Calculated properties

ordered Cd0.5Hg0.5Se(11-20) (space group P3m1), 8.8 Å thick film by DFT (LDA) => electron affinity χ 4.92 eV
PtTe (space group R-3m), Pt_Te×, supercell size: 28 atoms by DFT-PBEsol => mean outward NN displacement Δr around the defect -0.247 Å, displacement d_max of the most displaced host atom 0.257 Å
TaW2Mo2N5 (space group P-6m2), C substituting for N (next to 6 W), 20% C by DFT-PBE => electronic density of states near the Fermi level (within about 0.4 eV) 0.437 states/eV per atom
Sn3GeO8 (space group Immm) by rigid-ion Morse (force field) => formation energy referenced to the P42/mnm phases of SnO2 and GeO2 29.19 meV/atom